Calculations on F-43m ZnS(110) on Fm-3m NaI(110), fit 3 with r²SCAN+rVV10 yield a work of interfacial separation of 0.274 J/m2, a minimum atom–atom distance between film and substrate of 2.72 angstrom and an interface dipole Δ of 0.545 eV.